First-principles data

[rSCAN] Sb4SeSTe4, freestanding sheet (remark: doubtful: it includes the strain energy of another functional's geometry): enthalpy of mixing from the two-dimensional end members Sb2SeTe2 and Sb2STe2 of the same structure type = -0.907 meV/atom
[DFT-PBE] monoclinic AlInO3 in No. 9: Voigt–Reuss–Hill shear modulus = 39.57 GPa, modulus of elasticity (Hill average) = 103.1 GPa, Hill-averaged Poisson ratio = 0.303, speed of sound (longitudinal, polycrystalline) = 5.850 km/s, polycrystalline transverse sound velocity = 3.110 km/s
[DFT-PBEsol] wurtzite aluminum monophosphide, (10-10) slab, 6.7-Å-thick slab: computed band-gap energy = 1.74 eV; vs lab value: bulk AlP (phase not stated): band gap 2.5 eV (rounded value)
[PET-OMAD-S (machine-learned potential)] tetragonal zirconium silicon sulfide (ZrSiS) in No. 129, (100) slab, 16.0-Å-thick slab: surface energy = 1.73 J m-2
[DFT-PBE] orthorhombic SnTiPb2O6 in No. 25, neutral missing O atom (V_O) (site 1 of 5), periodic cell with 30 atoms: mean radial displacement of the defect's first coordination shell (positive outward) = 0.210 Å, maximum host-atom displacement Δr_max = 0.312 Å
[HSE03] rhombohedral GeBi2Te4 in No. 166, freestanding sheet, 2-layer stack: ionization potential = 5.09 eV
[DFT-PBE] alpha-quartz GeO2 in P3121: heat of formation = -1.59 eV per atom; vs lab value: formation enthalpy -551 kJ/mol (hexagonal, 298 K)
[DFT-PBEsol] In2S3 in R-3c, (0001) surface, 5.9 Å film: ionization potential = 5.92 eV
[DFT-PBEsol] hexagonal PdWGe in No. 189: cell volume per atom = 14.9 Å³/atom
[DFT-r2SCAN] wurtzite zinc monoxide in No. 186, (10-10) slab, 11.4-Å-thick slab: mean distance to the closest neighbouring atom = 1.922 Å, film thickness measured between the outermost atomic centers = 9.338 Å, shortest interatomic distance = 1.850 Å
[DFT-PBEsol] trisilicon tetranitride (Si3N4), (0001)-oriented slab, t ≈ 7 Å, outermost N atoms replaced with Sb: ionization potential = 5.07 eV
[revPBE+D3(BJ)] CaMgF4 in Cmmm, Sb substituting for Mg, 1 in 4: cell spin magnetic moment = 1 μ_B, largest local spin magnetic moment μ_spin = 0.369 μ_B
[WC] orthorhombic Pb4Te2SSe in No. 47 (remark: doubtful: it includes the strain energy of another functional's geometry): heat of formation = -0.39 eV per atom
[PET-OMat-S (machine-learned potential)] trigonal MoZrN2 in No. 156, neutral missing N atom (V_N), (0001) biaxial strain ε = -0.5% (indexed on the ordered crystal's axes), 36 atoms per cell, elemental reference states: formation energy E_f = 0.83 eV
[PBE0@PBE] monoclinic Bi2Sb2S3Te3 in No. 8, freestanding sheet, 1-layer slab: computed lowest direct bandgap = 2.286 eV
[DFT-PBEsol] hcp hafnium metal in No. 194, (0001) slab, 17.7-Å-thick slab: DOS near EF (about ±0.2 eV) = 1.066 states/eV per atom